Simulation summary

cubic magnesium germanide | r2SCAN shifted to the HSE06 gap | direct-transition absorption coefficient α(589 nm): 2.4 per μm | ideal PCE at 0.5 μm absorber thickness (direct transitions only): 3.7 %
RbK2BiSe3 in P213 | r2SCAN shifted to the HSE06 gap+SOC | direct-transition absorption coefficient α(589 nm): 0.00 per μm | ideal PCE at 0.5 μm absorber thickness (direct transitions only): 9.9 %
argyrodite-type Ag7AsS6 | r2SCAN shifted to the HSE06 gap | direct-transition absorption coefficient α(589 nm): 2.0 per μm | ideal PCE at 0.5 μm absorber thickness (direct transitions only): 29.0 %
LaRhTe in F-43m | r2SCAN+rVV10 shifted to the HSE06 gap | direct-transition absorption coefficient α(589 nm): 26 per μm | ideal PCE at 0.5 μm absorber thickness (direct transitions only): 24.6 %